Calculated properties

At the DFT-r2SCAN level, Cu<sub>2</sub>LuGdO<sub>2</sub>S<sub>2</sub> in P4mm shows a mean Bader atomic volume of gadolinium of 14.9 Å3, a mean Bader atomic volume of lutetium of 12.8 Å3, a mean Bader atomic volume of copper of 12.2 Å3, a mean Bader atomic volume of oxygen of 11.8 Å3 and a mean Bader atomic volume of sulfur of 22.1 Å3.
According to r²SCAN+rVV10, CrSbS3 in Pnma has a K<sub>0</sub> of 49 GPa.